Crystal & Space group & Case & Method & Result \\
\hline
Au3In2Si & #63 & - & DFT-r2SCAN & occupation n_5d per Au atom 9.6; barycentre of the filled part of the Au 5d band referenced to the Fermi energy -5.37 eV; occupation n_5s per In atom 1.4; barycentre of the filled part of the In 5s band referenced to the Fermi energy -5.47 eV; occupation n_5p per In atom 2.0; barycentre of the filled part of the In 5p band referenced to the Fermi energy -3.80 eV \\
CsTcO4 & Pnma & - & DFT-HSE06 & calculated minimum direct band gap 5.13 eV; calculated E_g (with SOC) 5.09 eV \\
Sc2RuAl & Fm-3m & 99Ru Mössbauer spectrum & DFT-r2SCAN & δ(Ru) relative to metallic Ru 0.01 mm/s; eQV_zz(Ru) 0.00 mm/s \\
inverse Heusler Mn2RhGa & #216 & - & DFT-r2SCAN & ε′(633 nm) 3.2; imaginary permittivity ε″ at 633 nm 15 \\